First-principles data

According to r2SCAN, calcium solute at the Σ5 (310)[001] coincidence-site-lattice symmetric tilt boundary in bcc molybdenum (one segregated atom for every 0.78 nm² of boundary) (remark: this method missed its lab check) has a min E_seg vs. substitutional solute in bulk Mo (E_seg < 0: segregation favored) of -1.05 eV.